When Cu substituting for Mg in Mg3RhPd2Ga3 (P-62m) (1 in 9) is calculated with AM05, the electronic density of states near the Fermi level (within about 0.4 eV) is 0.420 states/eV per atom.
When Ga$_2$Ca$_8$Si (C2/m, No. 12) is calculated with WC, the electronic density of states near the Fermi level (within about 0.4 eV) is 0.618 states/eV per atom.
We ran HSE on the point defect Co$_{Ti}$ (site 2 of 3) in Ti$_2$S$_3$ (R$\bar{3}$, No. 148) (1 out of 12) and found that its electronic density of states near the Fermi level (within about 0.4 eV) is 0.031 states/eV per atom, its near-E$_F$ spin polarization is 15.82 % and its largest on-site spin moment is 2.006 μB.
When the point defect Cl$_{Se}$ (site 2 of 2) in In$_5$Se$_6$ (C2/m, No. 12) (x_Cl = 16.7%) is calculated with DFT-LDA, the electronic density of states near the Fermi level (within about 0.4 eV) is 0.060 states/eV per atom.